Simulation summary

a free-standing (110) film of 8 cation layers cut from polar orthorhombic (Pca21) HfO2, polar axis c, with 2 × (O replaced by 2 F) on each face per 36 Å² cell / r2SCAN+rVV10 (remark: not checked against measurements) / mean cation Bader charge in cation layer 1 (counted from the surface, mean of both faces) 2.70 e / mean cation Bader charge in cation layer 2 (counted from the surface, mean of both faces) 2.67 e / mean cation Bader charge in cation layer 3 (counted from the surface, mean of both faces) 2.66 e / mean cation Bader charge in cation layer 4 (counted from the surface, mean of both faces) 2.66 e
free-standing (001) slab of monoclinic (P21/c) Hf₀.₅Zr₀.₅O₂ with 6 cation layers, Hf and Zr in alternate planes, at +3% biaxial strain, bare / r2SCAN+rVV10 (remark: not checked against measurements) / mean cation Bader charge in cation layer 1 (counted from the surface, mean of both faces) 2.60 e / mean cation Bader charge in cation layer 2 (counted from the surface, mean of both faces) 2.66 e / mean cation Bader charge in cation layer 3 (counted from the surface, mean of both faces) 2.66 e